a-InGaZnO4 (low density, 5.24 g/cc), O atom (bonded to 1 In, 1 Ga and 1 Zn; 3.84 Å from the defect) at an O vacancy (charge 0; the missing O was bonded to 2 In and 1 Ga; nearest metals In at 1.7 Å, In at 1.8 Å, Ga at 2.2 Å, Ga at 2.9 Å and In at 3.4 Å) | r2SCAN meta-GGA (remark: not checked against measurements; a learned potential made the glass; with the core hole its sign may differ) | initial-state O 1s core-level binding energy shift relative to the O average in the defect-free film 0.43 eV | O 1s BE shift (initial state only, same atom, defective minus pristine) 0.56 eV